According to RPBE//r2SCAN+rVV10, the reaction O-SiH2(NEt2)* + H2O → O-SiH2(OH)* + HNEt2 (co-reactant's ligand exchange; following O-H* + SiH2(NEt2)2 → O-SiH2(NEt2)* + HNEt2; the grafted Si is bonded to one O of the surface) on α-cristobalite SiO2(101) with 4.9 single silanols per nm² (1.63 nm² cell) (remark: r2SCAN+rVV10 missed its lab check on barriers; the saddle covers only part of the step) has an activation energy with respect to the adsorbed reactant of 0.75 eV, an energy of the transition state above the separated reactants of 0.42 eV, a reverse activation energy from the adsorbed products of 1.28 eV and an overall kinetic barrier for reaction and desorption (largest cumulative climb between any state and a later one) of 0.75 eV.

According to CCSD(T)//ωB97X-D3(BJ), the gas-phase dissociation Sr(allyl)2 → Sr(allyl) + allyl (remark: not checked against measurements) has a BDE at 0 K of 2.40 eV.

According to r2SCAN with semicore states, a Ga atom (bonded to 4 O at 1.84 to 1.91 Å) in amorphous InGaZnO₄ cooled from the melt at 270 K/ps (quenched sample no. 3, free of defects) (remark: such values missed their lab check; a learned potential made the glass) has a ⁷¹Ga quadrupolar coupling constant C_Q of 15.2 MHz.

According to PBEsol, Si substituting for Al at the Σ3 (111)[1-10] symmetric tilt grain boundary in CsCl-type NiAl (one solute atom per 0.57 nm²) (remark: not checked against measurements) has a Rice-Wang change in cleavage work per impurity atom (negative when embrittling), impurity at its minimum-energy site on either cleaved surface of -0.53 eV.

According to r2SCAN+rVV10, W_Hf point defect in suspended monolayer 1T-HfSe₂ (remark: such values missed their lab check) has a charge-state transition level (1+/2+) referenced to the VBM of -0.38 eV, a charge-state transition level (1+/2+) under the CBM of 1.33 eV, a (+2/+1) charge transition level relative to the vacuum level of -6.27 eV, a charge-state transition level (0/1+) referenced to the VBM of 0.02 eV, a charge-state transition level (0/1+) under the CBM of 0.93 eV and a (+1/0) charge transition level relative to the vacuum level of -5.88 eV.

According to r2SCAN, Co hopping between interstitial positions in anatase TiO₂ (I4₁/amd) (path: the lowest for long-range travel, charge +3) (remark: a rival form or path lies close; not checked against measurements) has a migration volume ΔVm = ∂Em/∂P of 1.4 Å3.

At the PBEsol level, Rh grown pseudomorphically on Zn(0001) (remark: the same calculation in r2SCAN+rVV10 missed its lab check on wetting) shows a formation energy per atom of monolayer 1 relative to the unstrained bulk metal (negative = wetting) of 0.48 eV, an energy cost per atom of growing monolayer 2 from strain-free bulk metal of 0.22 eV, an energy cost per atom of growing monolayer 3 from strain-free bulk metal of 0.01 eV, an areal energy cost of depositing the first monolayer from the bulk metal (negative if favorable) of 1.31 J/m^2, a monolayer binding energy per adatom, relative to atoms in vacuum, for the first ML (> 0 if bound) of 6.20 eV and an energy per film atom to move the first monolayer from on top of the substrate to just below its top layer of -0.73 eV.

According to r2SCAN, the Mnᵢ defect in diamond cubic Si (Fd3̄m) (lowest-energy configuration for each charge state) has a relaxation volume in charge state +2 with the Fermi level at the valence band maximum of 9.0 Å3, a relaxation volume in charge state +2 with the Fermi level at the conduction band minimum of 3.3 Å3, a biaxial strain coefficient of the formation energy ((001) plane, tensile strain positive) in charge state +2, Fermi energy at the valence-band maximum of -69 meV/% and a slope of defect formation energy vs. tensile strain, uniaxial stress along [110], charge +2, Fermi level at the valence band edge of -32 meV/%.

According to rev-vdW-DF2, an adlayer of SiH3 on Si-terminated HfSi(210) (axes b < c < a) (1.07 nm² cell) (remark: not checked against measurements) has an integral formation energy per adsorbate at 0.9 nm⁻², SiH₄(g)/H₂(g) references of -1.01 eV, an integral formation energy per adsorbate at 1.9 nm⁻², SiH₄(g)/H₂(g) references of -0.97 eV, an integral formation energy per adsorbate at 2.8 nm⁻², SiH₄(g)/H₂(g) references of -0.99 eV, an integral formation energy per adsorbate at 3.7 nm⁻², SiH₄(g)/H₂(g) references of -1.01 eV, an integral formation energy per adsorbate at 4.7 nm⁻², SiH₄(g)/H₂(g) references of -0.89 eV and an integral formation energy per adsorbate at 5.6 nm⁻², SiH₄(g)/H₂(g) references of -0.84 eV.

At the rev-vdW-DF2//r2SCAN+rVV10 level, the etch step HBr(g) → Br (on 1 Ga) + H (on 1 As) (HBr splitting its H-Br bond, starting over Ga and As) on unpassivated GaAs(110) surface (1.35 nm² surface cell) (remark: not checked against measurements) shows a pre-reaction adsorption energy (negative = favorable) of -0.34 eV, a relative energy of the product (separated reactants = 0) of -1.13 eV and an energy of the same dissociation (from the separated reactants to its lowest product found, which may be bonded otherwise than in the equation) of -1.30 eV.

According to RPBE//rev-vdW-DF2, the reaction ScCp3* → ScCp2* + (Cp)* on Al/Sc-terminated Al3Sc(111) (remark: this method puts whole depositions too far uphill) has an energy of reaction with all species adsorbed separately of -0.26 eV.

According to PBEsol on HSE06 geometries, Mg on Si's site next to interstitial H in beta-Si3N4 (P63/m) (charge 0, spin 1/2, about Cs symmetry) has a net spin magnetization summed over all H sites of 0.00 electrons, a net spin magnetization summed over all Mg sites of 0.00 electrons, a net spin magnetization summed over all N sites of 0.99 electrons and a net spin magnetization summed over all Si sites of 0.01 electrons.